First-principles data

| crystal | case | functional | remark | transition-state destabilization relative to the clean surface, both energies referenced to the gas (positive = less stable) [eV] |
|---|---|---|---|---|
| MoCl5* → MoCl4* + Cl* on Mo(110) precovered with 23.2 B/nm² | 1.12 nm² cell | r2SCAN+rVV10//rev-vdW-DF2 | the same calculation in rev-vdW-DF2 missed its lab check on clean surfaces' barriers; the clean surface's value is doubtful; the saddle is mainly another motion than the bond's breaking; it binds differently on the clean surface; further bonds break past the saddle | 5.56 |